Calculated properties

When Zn2Cd2S3Se (space group Pmm2, No. 25) is calculated with MACE-MPA-0 (machine-learned potential), the bulk modulus is 55 GPa.
We ran PBEsol on Zr2Te (space group P63/mmc) and found that its bulk modulus is 101 GPa.
When IrNiP (space group P4/nmm, No. 129) is calculated with MACE-MPA-0 (machine-learned potential), the bulk modulus is 231 GPa.
When ZrPt6Ag (space group P4/mmm) is calculated with PBEsol, the bulk modulus is 243 GPa.
We ran PBEsol on CdBi2 (space group P-3m1, No. 164) and found that its bulk modulus is 44 GPa.
We ran SevenNet-0+D3(BJ) (machine-learned potential) on Hg2Zn2SeTe3 (space group P3m1, No. 156) and found that its bulk modulus is 46 GPa.
We ran MACE-MPA-0 (machine-learned potential) on Hf5Bi4 (space group I4/m, No. 87) and found that its bulk modulus is 51 GPa.
We ran AM05 on LuZrN2 (space group P4/mmm, No. 123) and found that its bulk modulus is 227 GPa.
When PbO (space group P63mc) is calculated with rev-vdW-DF2, the bulk modulus is 27 GPa. Measurements on PbO (phase not stated) find a bulk modulus of 23.1 GPa.
When Ta2W3Mo2 (space group R-3m, No. 166) is calculated with PBEsol, the bulk modulus is 280 GPa.
When NiPd2Fe (space group P4/mmm, No. 123) is calculated with r2SCAN, the bulk modulus is 192 GPa.
We ran PBEsol on Rb2CaBr2I2 (space group I4/mmm) and found that its bulk modulus is 15 GPa.